DFT results

Within r2SCAN, the (100) tetragonal YRhAu2 surface [I-4m2] (slab thickness = 8.3 Å) is found to have an ionization energy of 3.74 eV.

Within r2SCAN, the (110) tetragonal Mg4Pd5Au surface [P4/mmm] (slab thickness = 4.5 Å) is found to have a vacuum work function of 4.20 eV.

the (100) tetragonal Y3Ge2 surface [P4/mbm] (slab thickness = 3.8 Å) was studied in HSE06 (remark: doubtful: it includes the strain energy of another functional's geometry), where its surface energy equals 1.44 J/m².

A neutral Sb-on-Ga antisite (site 1 of 6) in Ga6P4AsSb [Pm] (24-atom cell, from the pure elements) was studied in r2SCAN (remark: doubtful), where its energy of formation equals 2.91 eV.

A neutral vacancy on the Se sublattice (V_Se) in orthorhombic BaSeS [Cmcm] (periodic cell with 30 atoms) was studied in r2SCAN+D3(BJ), where its calculated widest DOS gap near the Fermi level E_F equals 1.534 eV and its calculated E_LUMO − E_HOMO equals 1.534 eV.

Nb3W9S16Cl2Te6 [Cm] (far pair) was studied in PET-OMAD-S (machine-learned potential) (remark: doubtful: it includes the strain energy of another functional's geometry), where its E_int of the pair (< 0 for attraction) equals -1.195 eV.

Within r2SCAN+D3(BJ)-ATM, Hg2NbF6 [P-31m] is found to have an atomic volume of 16.4 Å3/atom.

Within BEEF-vdW, the (110) surface of VPt [P4/mmm] (13.2 Å film) is found to have a density of electronic states g(E) within roughly 0.2 eV on either side of the Fermi level of 1.087 states/eV per atom.

orthorhombic VNbO4 [Cmm2] was studied in r2SCAN, where its atomic volume equals 11.1 Å3/atom.

the (110) tetragonal Mo4Cr5 surface [I4/mmm] (slab thickness = 6.3 Å) was studied in HSEsol, where its calculated VBM–CBM gap equals 0.00 eV.

monoclinic CoPt4Ni3Si4 [Pm] was studied in HSE06, where its density of electronic states g(E) within roughly 0.4 eV on either side of the Fermi level equals 0.181 states/eV per atom.

Within MACE-MPA-0 (machine-learned potential), a neutral vacancy on the Si sublattice (V_Si) in tetragonal BaCoSi [P4/nmm] (24-atom supercell, elemental reference states) is found to have an energy of formation of 2.65 eV.

tetragonal Sr2CaMg3 [P4/mmm] was studied in HSEsol, where its density of electronic states g(E) within roughly 0.2 eV on either side of the Fermi level equals 0.752 states/eV per atom.

Within HSEsol, the (101) tetragonal Co3Si surface [I4/mcm] (slab thickness = 6.0 Å) is found to have a density of electronic states g(E) within roughly 0.2 eV on either side of the Fermi level of 0.284 states/eV per atom, a spin polarisation of the electronic states near the Fermi level of 23.54 % and a maximum local spin moment of 2.094 μB.

the (0001) trigonal CoNi3Cu2 surface [P-3m1] (slab thickness = 6.1 Å) was studied in HSE12s (remark: doubtful), where its net magnetization equals 0.87 μ_B/atom.

Within PBEsol, Ni5Zn2As [I4/mmm] is found to have a density of electronic states g(E) within roughly 0.2 eV on either side of the Fermi level of 0.780 states/eV per atom, a G_VRH of 67.41 GPa, an E_VRH of 180.7 GPa, an elastic tensor component C11 of 252.0 GPa, an elastic tensor component C12 of 143.4 GPa and an elastic tensor component C13 of 167.7 GPa.